Calculated properties

1. wurtzite-phase Al₀.₈₆Sc₀.₁₄N (0001) layer between two grounded Co (0001) contacts, 8 cation planes thick, ordered alloy with zigzag chains of the rarer cation, hcp Co strained to fit the film, abrupt single-domain model: LDA on r²SCAN+rVV10 geometries (remark: not checked against measurements; an electrode reconstructed) out-of-plane electric field in the film (negative if it opposes the polarization) 1.1 MV/cm
2. bare NiSi(010), in the setting Pnma, whose b is the shortest axis, surface Ni atom (bonded to 4 Si, and to N of the adsorbate; 0.4 Å above the adsorbate-free surface's top heavy atom) beside intact adsorbed Ta(NMe2)5, coverage 0.44 per nm²: r²SCAN ΔSCF on r²SCAN+rVV10 geometries (remark: its lab check passed, but had no case like this; the thin slab distorts; the surface is metastable, as it has a lower form; its calibration, in a metal, may not carry over; at best metastable, as a reacted form is lower) core-level Ni 2p3/2 binding energy (from the Fermi level, calibrated to one measured line) 852.94 eV
3. reaction of the F⁻ anion with GeH₂(SiH₃)–SiH₃ (model compound for SiGe) that cleaves the Ge–Si linkage in water, no further explicit waters, etchant at 1 mol/L, direct path with no adduct: LC-ωPBE-D3(BJ)/SMD//B3LYP-D4 (remark: this method missed its lab check; no saddle was found, so a constrained structure stands in for it; with so few waters the separated reactants lie too high, so the etchant seems too reactive) Gibbs energy of the transition state relative to the separated reactants (Ge-F forms and Ge-Si breaks, 25 °C) 120.0 kJ/mol
4. rutile TiO2 (P42/mnm), Cr on Ti's site, charge +2: DFT (r2SCAN) Bader charge of Ti (mean over 2 atoms 3.5 Å from the defect's centre) 2.33 e, Bader charge of O (one atom 3.6 Å from the defect's centre) -1.16 e, Bader charge of Ti (mean over 2 atoms 3.6 Å from the defect's centre) 2.32 e, Bader charge of O (one atom 4.7 Å from the defect's centre) -1.14 e